DFT results

When Pt substituting for Au in LaAuZn2Ge (space group I4mm) (1 in 5) is calculated with r2SCAN meta-GGA, the density of states within about 0.4 eV of the Fermi energy is 0.365 states/eV per atom.
We ran rev-vdW-DF2 on Hf-site Ta in HfTe2 (space group No. 164) (under -2.4% of biaxial strain in the (0001) plane, 25% Ta) and found that its density of states within about 0.4 eV of the Fermi energy is 0.394 states/eV per atom.
We ran BEEF-vdW on SrCoRuGe2 (space group No. 119) and found that its density of states within about 0.4 eV of the Fermi energy is 0.530 states/eV per atom.
We ran r2SCAN meta-GGA on Fe-site Co in Ru4FeAl3 (space group No. 123) (1 in 4) and found that its density of states within about 0.4 eV of the Fermi energy is 0.635 states/eV per atom, its spin polarization near the Fermi level is -5.72 %, its net spin magnetisation per cell is 0.416 Bohr magnetons and its largest local magnetic moment (spin contribution) is 2.783 Bohr magnetons.
We ran DFT (PBEsol) on neutral antisite Ag on the Pd sublattice in Pd3Au3Ag (space group No. 176) (28-atom cell) (remark: doubtful: the average over energy may be far from the value at the Fermi level itself, and can even change the other way) and found that its density of states within about 0.4 eV of the Fermi energy is 0.605 states/eV per atom.
We ran HSE06 hybrid DFT on a neutral vacant In site in Ca3AuIn3Ge2 (space group No. 157) (27-atom cell) and found that its density of states within about 0.4 eV of the Fermi energy is 0.221 states/eV per atom.
We ran optPBE-vdW on a neutral H interstitial defect in In3AsS2 (space group No. 71) (30-atom cell) and found that its density of states within about 0.4 eV of the Fermi energy is 0.257 states/eV per atom.
We ran DFT (PBEsol) on a neutral W-on-Ru antisite (next to 2 Mo, 8 Ru and 2 W) in WMo3Ru12 (space group P-6m2) (48-atom cell) and found that its density of states within about 0.4 eV of the Fermi energy is 0.951 states/eV per atom.